CuMoNbW (F-43m), Co substitutional on Cu (Co(Cu)), on 1 of 8 sublattice sites by r2SCAN -> unit cell dimension a 6.280 Å, average nearest-neighbor distance at the 8-coordinate dopant site 2.690 Å, change in average atomic volume -0.189 %
Ga2LaSc2 (I4/mmm), Ta substitutional on Sc (Ta(Sc)), on 1 of 10 sublattice sites by PBEsol -> energy of substitution 1.0 eV
Ag5F8K3 (Amm2) by PET-MAD-S 1.6 (machine-learned potential) -> volume per atom 16 Å3/atom
FeIrLaSi2 (I-4m2), (100) surface plane, slab thickness = 10.2 Å by r2SCAN (remark: doubtful) -> average DOS within approximately ±0.2 eV of the Fermi level 0.490 states/eV per atom, DOS spin polarization near EF -11.60 %, highest spin magnetic moment among all atomic sites 2.463 Bohr magnetons
In3Se (R-3m), (11-20) surface, 7.8 Å film by PBEsol -> E_vac − EF 4.0 eV
Ni2Pd9Te (P4/mmm), Mn substitutional on Pd (Mn(Pd)) (site 2 of 4), on 1 of 18 sublattice sites by r2SCAN (remark: doubtful: the cells may be in different spin or electronic states, so their differences needn't come from the stated change) -> average DOS within approximately ±0.4 eV of the Fermi level 0.838 states/eV per atom, DOS spin polarization near EF -32.17 %, cell spin magnetic moment 11.99 Bohr magnetons, highest spin magnetic moment among all atomic sites 4.203 Bohr magnetons
ClCuI (P-1) by PBEsol -> volume per atom 26 Å3/atom
Al6As4PSb (Pm), Se substitutional on Sb (Se(Sb)), on 1 of 4 sublattice sites by AM05 (remark: doubtful: it includes the strain energy of another functional's geometry) -> energy of substitution -0.7 eV
C2Hf2NTi (P3m1), P substitutional on C (P(C)) (next to 3 Hf and 3 Ti), on 1 of 8 sublattice sites by PBEsol+DMFT -> largest screened d-shell local moment in the paramagnetic phase 0.097 Bohr magnetons, largest instantaneous d-shell moment m_inst 1.507 Bohr magnetons
CuCNS (P63mc), Pd substituting for Cu, 1 in 8 by r²SCANh (remark: doubtful) -> cell spin magnetic moment 0.000 Bohr magnetons, highest spin magnetic moment among all atomic sites 0.000 Bohr magnetons
Ge3Ru4Ti (I4/mmm), (100) surface plane, slab thickness = 8.5 Å by PBEsol -> surface energy σ 1.8 J/m2
As4Cd5Cs2P2Zn3 (Fmm2) by WC -> calculated energy band gap 0.2 eV
HfZrIr6 (P4/mmm), W substituting for Zr, 1 in 4 by r²SCAN+SOC (remark: doubtful: it includes the strain energy of another functional's geometry) -> energy of substitution 1.3 eV
GaIn3S2Se2 (Pm), Br substitutional on Se (Br(Se)) (next to 3 In), 25% Br substitution by LDA -> calculated maximum gap around the Fermi energy 0.488 eV, calculated HOMO-LUMO gap 0.000 eV
CoCu5Sn6 (R-3) by PBEsol -> bulk modulus B0 100 GPa
Fe2TiZr (P4/mmm), (110) surface plane, slab thickness = 6.4 Å by PBEsol+DMFT -> largest screened d-shell local moment in the paramagnetic phase 0.787 Bohr magnetons, largest instantaneous d-shell moment m_inst 1.939 Bohr magnetons, QP mass enhancement 1.741
NiAs-type TiSe (P63/mmc), Zr substituting for Ti, 1 in 18 by HSE06 -> average DOS within approximately ±0.4 eV of the Fermi level 0.406 states/eV per atom
AlB2-type VB2 (P6/mmm), Gd substituting for V, 1 in 8 by PBEsol+DMFT -> largest screened d-shell local moment in the paramagnetic phase 0.183 Bohr magnetons, largest instantaneous d-shell moment m_inst 1.784 Bohr magnetons
Rh3In4 (R-3m), (0001) surface, 7.2 Å film by PBEsol -> calculated energy band gap 0.0 eV
Ti2PdN (P63/mmc), (11-20) surface, 7.4 Å film by PET-MAD-S 1.6 (machine-learned potential) -> surface energy σ 2.4 J/m2
Ga5Ru6Ta (Cmmm), (010) surface plane, slab thickness = 19.2 Å by rMS-RPBEl -> average DOS within approximately ±0.2 eV of the Fermi level 0.718 states/eV per atom
Mg3Si2Y3Zn (P-62m) by r2SCAN -> formation energy -0.6 eV atom⁻¹
Ag2Cl6Hf, Pb substitutional on Ag (Pb(Ag)) in a sheet, on 1 of 8 sublattice sites by r²SCAN+rVV10 (remark: doubtful: it includes the strain energy of another functional's geometry) -> energy of substitution 0.6 eV
SrMnF6 (R-3m), O substituting for F, 1 in 24 by SOGGA (remark: doubtful: it includes the strain energy of another functional's geometry) -> energy of substitution 2.8 eV
AuCu3NiZr (R3m) by SevenNet-0 (machine-learned potential) -> shear sound speed (polycrystalline) 1.958 km s⁻¹, θD from elastic constants 272.8 K
Au5CuSn4 (I4) by PBEsol -> average DOS within approximately ±0.2 eV of the Fermi level 0.426 states/eV per atom
chalcopyrite CuAlS2 (I-42d), Sb substituting for Al, 1 in 8 by vdW-DF-cx (remark: doubtful: it includes the strain energy of another functional's geometry) -> energy of substitution 3.6 eV
Ga2Ge2O7 (C2/c) by TPSS -> me* 0.30 m₀
AuCu2Pd6Sn3 (Pmmm), neutral Cu antisite on the Sn site (Cu(Sn)) (next to 2 Au, 2 Cu and 8 Pd), 24 atoms/cell by r²SCAN+D3(BJ)-ATM -> average DOS within approximately ±0.4 eV of the Fermi level 0.326 states/eV per atom
stannite Cu2GeTe4Zn, Ir substitutional on Zn (Ir(Zn)), on 1 of 5 sublattice sites by r²SCAN+D3(BJ) (remark: doubtful) -> energy of substitution 1.9 eV
CoGa3 (P42/mnm) by PBEsol -> calculated energy band gap 0.0 eV; vs experiment: band gap 0 eV (tetragonal, a metal, no gap)
Al2Ru5Ta2Ti (P4/mmm), (110) surface plane, slab thickness = 8.7 Å by HISS -> E_vac − EF 4.7 eV